Calculated properties

Formula  Case  Method  Remark  Result
substitutional Ir impurity at a lattice site 4.4 Å beneath the (10-11) surface of Ru  -  RPBE on rescaled rev-vdW-DF2 geometries  the same calculation in rev-vdW-DF2 missed its lab check on pure metals  E_sub (Ir replacing Ru, solid Ir and Ru as references) -0.23 eV
dissociation of adsorbed SiH3CH3 into adsorbed CH3 and SiH3 on the Si-terminated (112) surface of tetragonal MoSi2 carrying 1.8 C6H6 per nm²  in-plane cell area 1.65 nm²  harmonic transition-state theory on RPBE//rev-vdW-DF2  -  log10(reaction probability per collision from the gas) at 300 °C, site blocking by the layer ignored -22.4
amorphous indium gallium oxide with an atomic In:Ga ratio of 1:1  Ga atom (with a share of the trapped electrons; neighbours O at 1.88, 1.95 and 1.99 Å; nearest metal Ga at 2.55 Å; 1.69 Å from the defect) at an O vacancy (charge 0; the missing O was bonded to 1 In and 2 Ga; nearest metals Ga at 1.5 Å, Ga at 1.7 Å, In at 2.3 Å, In at 3.5 Å and In at 3.6 Å)  r2SCAN ΔSCF  not checked against measurements; a learned potential made the glass  ΔEB(Ga 2p) with respect to the pristine-film Ga average -0.46 eV
reaction of HOCl with Si(GeH3)4 in water to give HCl and Si(GeH3)3(OGeH3)  non-ionized species at 1 mol·L⁻¹ in pure water, solvent not modeled explicitly  r2SCAN-D4/SMD//B3LYP-D4  checked against only a few measurements  ΔG of reaction (25 °C) -307.5 kJ mol⁻¹
transition state of the gas-phase oxidative addition Ru(chd)(CO)2 + HF → RuH(chd)F(CO)2  singlet path; chd: 1,3-cyclohexadiene  ωB97X-D3(BJ)  -  imaginary frequency magnitude 1101 cm-1; Hirshfeld charge of the first reactant fragment 0.28 e
clean Si(001)-2×1  band of the symmetric C-H stretch of CH3 bonded to Si (one mode per cell) at the reacting site after the step SiH3CH3(g) → SiH2CH3* + H* (at the two atoms of one dimer (bare Si and bare Si)), 2.4 nm² cell  DFT (PBEsol)  not checked against measurements; the product may have lower forms  absolute IR intensity A per cell (E-field perpendicular to the surface) 0.1 km/mol
Zn_i in amorphous La2Si2O7  net charge 0, mean of per-cell minimum-energy sites  r2SCAN+rVV10 on r2SCAN geometries  not checked against measurements; a learned potential made the glass  insertion energy relative to bulk Zn 1.53 eV; incorporation energy relative to an isolated Zn atom -0.16 eV
amorphous HfO2 with 6.7 OH per nm²  surface O atom (bonded to 2 Hf, and to Zn of the adsorbate; 1.0 Å below the adsorbate-free surface's top heavy atom) beside the adsorbed product of the step O-H* + ZnEt2 → O-ZnEt* + C2H6, coverage 0.84 per nm²  PBEsol ΔSCF on r2SCAN+rVV10 geometries  its lab check passed, but had no case like this; one small patch, and a learned potential made the glass; the product may have lower forms  O 1s binding energy (referenced to the vacuum level of the adsorbate-free surface, calibrated to one measured line) 534.67 eV; oxygen 1s core-electron binding energy shift (ΔCEBE) from the same level in the substrate 0.16 eV
wurtzite aluminum nitride  Si_Al–v_N pair, charge -1, spin 1/2, about Cs symmetry, nucleus: Al with 3 N at 1.93 to 1.95 Å, 2.71 Å from the atom with the most spin, mean of 2 alike  DD-PBE0 on HSE06 geometries  -  atomic spin population (Voronoi partitioning) 0.172 electrons
amorphous In-Ga-Zn oxide (In:Ga:Zn = 1:2:1)  O atom (bonded to 3 Ga; 3.92 Å from the defect) at an O vacancy holding one H (charge -1; as H on metal; the missing O was bonded to 1 In and 2 Ga; nearest metals Ga at 1.9 Å, Ga at 1.9 Å, Zn at 3.0 Å, Ga at 3.1 Å and Ga at 3.2 Å)  LAK on r2SCAN geometries  such values missed their lab check; a learned potential made the glass; it may ionize in a larger cell; metals trap two of the electrons, and in HSE06 such forms are almost never as stable as charge +1; includes a lasting rearrangement of the glass  NQCC C_Q for ¹⁷O 4.47 MHz
an O vacancy with added 2 H near the interface of amorphous SiO2 on amorphous InGaZnO4  5.6 Å into the amorphous SiO2 from interface 2  HSE06 hybrid DFT  one site in one model; the passivant doesn't stay bonded at the defect; includes a wider rearrangement of the stack; an unsure charge correction; its depth differs with its charge; not checked against measurements  ΔE_pass relative to H2 molecules, EF at mid-gap of a-InGaZnO4 (negative = exothermic) -3.87 eV
TS2 for Ga–O bond cleavage of Ga(OH)2(H2O)–OSi(OH)3 by H3PO4 in water, a cluster model of gallium silicate  3 further explicit waters, etchant at 1 mol/L, a path on which the metal first binds the new group; at this point: H transfer  ωB97M-V/SMD//B3LYP-D4  -  Wiberg bond index of the Ga–O bond to the leaving group 0.61; partial charge on the central Ga from IAO population analysis 1.35 e; q_IAO(leaving O) -1.02 e
BAs (F-43m) with O on 1.56% of the As sites (5.7×10²⁰ cm⁻³)  periodic array of neutral dopants, at the undoped r2SCAN lattice, site symmetry mm2, no spin-orbit coupling  r2SCAN meta-GGA  not checked against measurements; another form is close in energy, and other methods may prefer it; the conduction band edge is ill-defined  doping-induced shift of the lowest level of the split conduction band edge (minority spin) -0.242 eV; minority-spin CB edge spectral weight in the lowest split component 28 %; doping-induced conduction-band-edge shift ΔEc for the second-lowest split component (minority spin) 0.044 eV; spectral weight of the second-lowest-energy component of the split conduction band minimum in the minority-spin channel 27 %; ΔE on doping of the third-lowest level into which the CB edge splits, minority spin 0.216 eV; spectral weight of the third-lowest CBM-derived level (minority spin) 41 %
Zn_i in amorphous GeO2  charge q = +2, average of all cells  DD-PBE0 on r2SCAN geometries  not checked against measurements; a learned potential made the glass  activation barrier for moving 10 Å from the ground-state site 1.54 eV
prereactive complex in the gas-phase abstraction reaction of Cl atoms with Nb(CH3O)5 forming Nb(CH3O)4(HCHO) and HCl  S = 1/2  ωB97X-D3(BJ)  -  excess of spin-up over spin-down electrons on the first reactant's atoms 0.84
O interstitial near where Al2O3 meets the (0001) face of Al0.25Ga0.75N  d = 3.8 Å into a-Al2O3 from interface 1 (Al0.25Ga0.75N Ga face (0001) / Al2O3), 2×Al + 1×O in the 0 state, 3×Al in the -2 state  HSE06 hybrid DFT  one site in one model; a metastable level; this method missed its lab check; includes rebonding  total mass-weighted displacement, 0/-1 3.5 amu^½ Å
amorphous gallium zinc oxide with an atomic Ga:Zn ratio of 2:1  Ga atom (bonded to 4 O; to 5 O without the defect; 3.35 Å from the defect) at interstitial H (charge +1; as a hydroxyl; nearest metals Ga at 2.3 Å, Ga at 2.4 Å, Ga at 2.6 Å, Ga at 3.3 Å and Ga at 3.3 Å)  r2SCAN meta-GGA  such values missed their lab check; a learned potential made the glass; the sign means little, as η is near 1  ⁷¹Ga QCC (C_Q) -19.6 MHz; EFG asymmetry parameter η 0.95
bare α-Al2O3(1-102)  intact adsorbed MeOH, coverage 0.82 per nm²  r2SCAN on r2SCAN+rVV10 geometries  -  vacuum level (VL) shift due to the adsorbate, referenced to the adsorbate-free surface -0.39 eV
amorphous phase of In-Ga-Zn-O with 3:2:1 cation stoichiometry  Ga atom (bonded to 4 O; 3.25 Å from the defect) at an O vacancy holding one H (charge -1; as H on metal; the missing O was bonded to 2 In and 1 Ga; nearest metals In at 1.9 Å, In at 2.1 Å, Ga at 2.4 Å, Ga at 3.3 Å and Ga at 3.4 Å)  HSE06 on r2SCAN geometries  such values missed their lab check; a learned potential made the glass; it may ionize in a larger cell; metals trap two of the electrons, and in HSE06 such forms are almost never as stable as charge +1  ⁷¹Ga QCC (C_Q) -20.7 MHz
phosphorus on the indium site near the Al2O3/InP(001) interface (In-terminated InP)  distance into InP from interface 1 of 0.4 Å, interface 1 being the upper (001) face of InP with cation termination, against Al2O3, neighbours 3 O + 2 P  HISS  one site in one model; one charge is only metastable; the same calculation in HSE06 missed its lab check  -1/-2 trap level above the InP valence band edge 1.85 eV
a single Hf adatom on bare β-Si3N4(0001)  -  rev-vdW-DF2  the same calculation in r2SCAN+rVV10 missed its lab check on barriers; the adatom is metastable, as it's lower once it enters or rearranges the surface; it may sink or react before it hops; the surface is metastable, as it has a lower form  Ed (hopping, easiest direction) 2.427 eV
amorphous indium zinc oxide with an atomic In:Zn ratio of 5:1  O atom (bonded to 2 In and 2 Zn; 2.96 Å from the defect) at interstitial H (charge -1; as a hydroxyl; nearest metals Zn at 2.3 Å, Zn at 2.6 Å, In at 2.7 Å, In at 2.7 Å and In at 3.0 Å)  r2SCAN meta-GGA  not checked against measurements; a learned potential made the glass; it may ionize in a larger cell; metals trap two of the electrons, and in HSE06 such forms are almost never as stable as charge +1; includes a lasting rearrangement of the glass; without the cell's charged background, about 0.2 eV higher per unit of positive charge; with the core hole its sign may differ  O 1s BE shift (initial state only) vs. mean O BE of the defect-free film 0.69 eV; defect-induced initial-state shift in the O 1s binding energy of the same atom 0.18 eV
pristine W(110)  ordered monolayer of the thiol C18H38S (R-SH → RS* + ½ H2, R = octadecyl)  r2SCAN+rVV10 on rev-vdW-DF2 geometries  not checked against measurements; a small difference, which magnifies errors  reaction energy ΔEr per molecule inserted into the monolayer (from 3.54 to 4.04 molecules/nm², negative if downhill) -3.8 eV; reaction energy ΔEr per molecule inserted into the monolayer (from 4.04 to 4.72 molecules/nm², negative if downhill) -4.2 eV
the reaction MoH2(EtCp)2* → MoH2(cyclo[C(CHCH3)CHCHCHCH])(EtCp)* + H* on Mo(110) precovered with 9.1 H per nm²  1.75 nm² cell  rev-vdW-DF2  -  C-H separation at the saddle point for the dissociating bond 1.59 Å; magnitude of the imaginary frequency at the transition state in the rigid-slab approximation 998 cm-1; transition-state net Bader charge of the adsorbate -1.55 e; ΔZPE‡ (forward) -0.16 eV
initially bare TiN(100), after 11.2 exchanges per nm² of N for 2 O  one impact of a neutral 25 eV Ar atom, incident along the surface normal, path 1.72 Å from O at 0.4 Å above the top and 1.61 Å from O at 0.2 Å above the top, substrate at 0 K, depths relative to the highest host atom, positive downward  r2SCAN molecular dynamics  one trajectory, not a mean  projectile depth at 40 fs -0.54 Å; projectile depth at 53.8 fs -0.60 Å; projectile depth at 72.6 fs -0.85 Å; projectile depth at 97.9 fs -1.45 Å; projectile depth at 134.8 fs -2.71 Å; projectile depth at 151.6 fs -3.30 Å
porous organosilicate glass (SiCOH) with two methyl groups to three Si (modelled as Si27C18O45H54)  reaction Si-CH3 + H2S → Si-SH + CH4 of one molecule with one Si-CH3 bond, mean over 3 typical bonds  rev-vdW-DF2 on r2SCAN+rVV10 geometries  barely checked against measurements; the glass is a bond-switching model; probably about 0.2 eV too low, to judge by coupled cluster on molecules  transition-state energy relative to the gas-phase molecule and pristine glass 2.19 eV; activation energy relative to the molecule's lowest-energy state next to the bond 2.52 eV
amorphous gallium zinc oxide with an atomic Ga:Zn ratio of 5:1  O atom (bonded to 2 Ga and 1 Zn at 1.86 to 1.95 Å), defect-free, melt-quenched sample 3  r2SCAN meta-GGA  such values missed their lab check; a learned potential made the glass  NQCC C_Q for ¹⁷O 3.58 MHz; EFG asymmetry parameter η 0.43
a-SiO2 (4.1 OH/nm²)  band of the symmetric Si-O stretch of OH bonded to Si (one mode per cell) at the reacting site before the step O-H* + (O)2Hf(NEtMe)2* → (O)3Hf(NEtMe)* + HNEtMe (earlier: Hf(NEtMe)4 binds at O-H and loses NEtMe as HNEtMe, then the grafted group loses NEtMe as HNEtMe to another O-H), in-plane cell area of 1.5 nm²  r2SCAN+rVV10  such values missed their lab check in r2SCAN+rVV10; one small patch, and a learned potential made the glass  harmonic vibrational frequency 907 cm-1
amorphous gallium zinc oxide with an atomic Ga:Zn ratio of 1:1  O atom (bonded to 2 Ga and 2 Zn; 3.92 Å from the defect) at interstitial H (charge -1; as a hydroxyl; nearest metals Zn at 2.4 Å, Zn at 2.4 Å, Zn at 2.6 Å, Zn at 2.7 Å and Zn at 3.2 Å)  r2SCAN meta-GGA  such values missed their lab check; a learned potential made the glass; metals trap two of the electrons; includes a lasting rearrangement of the glass  NQCC C_Q for ¹⁷O -2.49 MHz; EFG asymmetry parameter η 0.73
amorphous Hf2Si2O5N2 network  reaction Si-N + HBr → Si-Br + H-N of one molecule with one Si-N bond, at one 1.75 Å bond picked for a low transition state and as typical, with the attacked Si bonded to 2 O and 2 N, and the leaving N to 3 Si at angles of 110° and 120° to the bond  r2SCAN on r2SCAN+rVV10 geometries  barely checked against measurements; a learned potential made the glass; other bonds change too; probably about 0.2 eV too low, to judge by coupled cluster on molecules; the search is unsure in glasses with a metal; the attacked bond doesn't fully break; a higher saddle may lie on the way  transition-state energy relative to the gas-phase molecule and pristine glass 2.22 eV
Nb_Mg-doped MgZnO2 (Pmc2_1, 3.12% of Mg sites, 6.6×10^20 cm^-3)  non-SOC calculation, ordered alloy host at its undoped r2SCAN lattice constants, periodic neutral impurity array  TASK on r2SCAN geometries  not checked against measurements; one dopant per cell can't show mixed charge states  free electrons per dopant 1
amorphous SiBCN (hydrogen content 8 at.%, cell composition Si28B24N54C8H10)  reaction B-C + CH3OH → B-OCH3 + H-C of one molecule with one B-C bond, typical-bond average, N = 3  r2SCAN+rVV10  this method missed its lab check on reaction energies; the glass is a bond-switching model; this glass's gap and easiest reactions may be those of defects; many such bonds gave no path  reaction energy relative to the gas-phase molecule and the pristine glass (negative = exothermic) 0.64 eV